crystal  system  method  remark  transition-state energy (relative to the separated reactants) [eV]  activation barrier (from the adsorbed state) [eV]
non-crystalline SiO2 with 4.1 surface OH groups per square nanometer  reaction [C2H3O2]* + WF6 → F* + [C2H3O2]WF5 at a full inhibitor layer of acetic acid (bound by AcOH + OH* → C2H3O2* + H2O; 3.4 per nm²), 1.45 nm² cell  HSE06-D3(BJ)//r²SCAN+rVV10  not checked against measurements; an unconfirmed saddle; one patch of a glass that a learned potential made; the slab has a lower form  1.16  1.62